First-principles data

trigonal GeP in P-3m1 by rev-vdW-DF2 -> bulk modulus K 43 GPa
orthorhombic ordered Cd2Mg0.5Hg0.5BeTe4 in Imm2, [001]–[010] shear strain: +2.4% by DFT (r2SCAN) -> orientationally averaged effective hole mass (harmonic average) 0.265 m_0, strain energy 1.358 meV atom⁻¹, shear stress σs 0.575 GPa
orthorhombic ordered NbSe0.5S0.5 in Pmm2, 50% unlike-species pairs, Pmm2 ordering by DFT (PBEsol) -> density of states within about 0.4 eV of the Fermi energy 0.593 states/eV per atom, total energy with respect to the Pmm2 configuration with 25% unlike-atom pairs -27.74 meV atom⁻¹
Ba4Al6O12Te in I-43m by DFT (r2SCAN) -> shear modulus (VRH average) 42.48 GPa, VRH-averaged elastic modulus E 110.3 GPa, elastic stiffness constant C11 133.3 GPa, elastic stiffness constant C12 69.86 GPa, elastic stiffness constant C44 51.67 GPa
orthorhombic CoRhPtNi in Pmmm by SevenNet-0 (machine-learned potential) (remark: without LO-TO splitting) -> maximum zone-center phonon frequency (no LO-TO splitting) 233 cm-1
cubic Ca3ZnO in Pm-3m, +1% biaxial strain parallel to (110) by DFT (PBEsol) -> density of states within about 0.2 eV of the Fermi energy 0.664 states/eV per atom, strain energy 1.389 meV atom⁻¹, mean in-plane stress σ∥ (positive = tensile) 1.041 GPa
rhombohedral GeSbTe3 in R3m, +4.5% biaxial strain parallel to (0001) by rev-vdW-DF2 -> cell volume per atom 30 A^3/atom
Pb2ZrSnO6 in Pmm2 by HISS -> calculated band-gap energy 4.4 eV